First-principles data

Crystal & Space group & Case & Functional & Remark & Result \\
\hline
GaInLa₂ (110) surface & P4/mmm, tetragonal & 10.7 Å thick & HISS+SOC & - & DOS near EF (about ±0.2 eV) 0.583 states/eV per atom \\
CrN₃TiZr (110) surface & I4mm, tetragonal & 4.3 Å thick & HSE06 & - & DOS near EF (about ±0.2 eV) 0.164 states/eV per atom; DOS spin polarization near EF -54.15 %; maximum atom-resolved spin moment 3.086 Bohr magnetons \\
GaIn₈Pt₃ (111) surface & Pm-3m, cubic & 3.7 Å thick & r²SCAN & doubtful & DOS near EF (about ±0.2 eV) 0.557 states/eV per atom \\
AlRu₃Sc₂ (100) surface & Cmmm, orthorhombic & 6.5 Å thick & r²SCAN & doubtful & DOS near EF (about ±0.2 eV) 0.926 states/eV per atom \\
Al₂CaCu₂ & I4/mmm, tetragonal & - & PBEsol & doubtful & DOS near EF (about ±0.2 eV) 0.461 states/eV per atom \\
Ti2MoGe2 & P4/mbm & - & SOGGA & - & DOS near EF (about ±0.2 eV) 0.395 states/eV per atom \\
GaIrV (10-10) surface & P-62m, hexagonal & 12.4 Å thick & r²SCAN+rVV10 & doubtful: the cells may be in different spin or electronic states, so their differences needn't come from the stated change & DOS near EF (about ±0.2 eV) 0.774 states/eV per atom \\
Fe₂Mn₅Ni₃ (110) surface & P4/mmm, tetragonal & 8.0 Å thick & r²SCAN & - & DOS near EF (about ±0.2 eV) 0.387 states/eV per atom; DOS spin polarization near EF -18.48 %; maximum atom-resolved spin moment 3.888 Bohr magnetons \\
CCrMoSi₂Y₂ (010) surface & Cm, monoclinic & 7.4 Å thick & r²SCAN & - & DOS near EF (about ±0.2 eV) 0.458 states/eV per atom \\
Au₃Pd₄Sc & I4/mmm, tetragonal & - & PBEsol & - & DOS near EF (about ±0.2 eV) 0.278 states/eV per atom; Hill shear modulus 56.06 GPa; VRH Young's modulus 152.0 GPa; elastic modulus C11 232.2 GPa; elastic modulus C12 128.3 GPa; elastic modulus C13 161.6 GPa \\
FeInZr₂ (110) surface & P4/mmm, tetragonal & 11.1 Å thick & LDA & - & DOS near EF (about ±0.2 eV) 0.806 states/eV per atom; maximum atom-resolved spin moment 0.001 Bohr magnetons \\
NiAl5 & P4/mmm & (110) surface, 7.9 Å film & LDA & doubtful & DOS near EF (about ±0.2 eV) 0.463 states/eV per atom \\